DFT results

Calculations on Si_Ge in CdZnGeO4 [I212121] (substituted fraction x = 1/4) with r2SCAN yield a lattice constant a of 6.937 angstrom, a cell length b of 6.962 angstrom, a lattice constant c of 7.549 angstrom, an average bond length at the dopant site (4 nearest neighbors) of 1.643 angstrom and a volume change per atom of -1.109 %. With PBEsol, we obtain for Ba substituting for Cs (site 1 of 2) in Cs3RhF6 [R-3] (1 in 9) a lattice constant a of 6.543 angstrom, a lattice constant c of 16.52 angstrom, an average bond length at the dopant site (6 nearest neighbors) of 2.498 angstrom and a volume change per atom of -1.846 %. Calculations on Ga substituting for Mg in bridgmanite (MgSiO3) [Pnma] (1 in 8) with r2SCAN yield a lattice constant a of 4.950 angstrom, a cell length b of 6.930 angstrom, a lattice constant c of 4.801 angstrom, an average bond length at the dopant site (8 nearest neighbors) of 2.317 angstrom and a volume change per atom of 1.343 %. With r2SCAN, we obtain for Ga substituting for Si in MgCu2SiSe3Te [Cm] (1 in 4) a lattice constant a of 8.235 angstrom, a cell length b of 8.150 angstrom, a lattice constant c of 6.899 angstrom, an average bond length at the dopant site (4 nearest neighbors) of 2.461 angstrom and a volume change per atom of 0.707 %. With HSE06, we obtain for Ag3SbO4 [P4122] a lattice constant a of 7.185 angstrom, a lattice constant c of 8.763 angstrom, a mass density of 7.479 g/cm³, a mean NN distance of 2.107 angstrom and an average distance between Ag and its 2 nearest neighbours of 2.319 angstrom. With r2SCAN, we obtain for a vanadium atom occupying a gallium lattice site in MAX-phase Ti2GaC (substituted fraction x = 1/8) a lattice constant a of 3.057 angstrom, a lattice constant c of 13.44 angstrom, an average bond length at the dopant site (12 nearest neighbors) of 2.949 angstrom and a volume change per atom of -0.108 %. With r2SCAN, we obtain for a 2D sheet of Hf2SnS5Se a lattice constant a of 3.677 angstrom, a cell length b of 19.20 angstrom and a thickness between the outermost atoms of 3.205 angstrom. With r2SCAN, we obtain for Hf2Nb2Zn [I4/mmm] a lattice constant a of 3.347 angstrom, a lattice constant c of 16.68 angstrom, a mass density of 10.81 g/cm³, a mean NN distance of 2.853 angstrom and a minimum atomic pair distance r_min of 2.799 angstrom.